DFT results

| Formula | Space group | Method | Electron DOS mass mde [m₀] | CB effective density of states at 300 K [per cm³] | Energy separation between the two lowest conduction bands [eV] | Hole eff. mass [m₀] | Valence-band density-of-states effective mass [m₀] | Nv at 300 K [per cm³] |
|---|---|---|---|---|---|---|---|---|
| C16H19NO3S | P1 | r²SCAN+rVV10 | 6.6 | 4.3e+20 | 0.02 | 10 | 11 | 9.4e+20 |